{"compound": "tetragonal KHI2", "space_group": "I4/mcm", "system": "+1.5% biaxial strain in the (001) plane", "method": "r2SCAN+D3(BJ)-ATM", "orientationally averaged electronic relative permittivity ε_r,∞": 3.280, "orientationally averaged refractive index in the long-wavelength limit": 1.811, "linear birefringence (e-ray index minus o-ray index)": -0.257}
{"compound": "trigonal Ca2MgS3", "space_group": "P-3m1", "method": "SevenNet-0 (machine-learned potential)", "ΔE_f [eV atom⁻¹]": -1.88}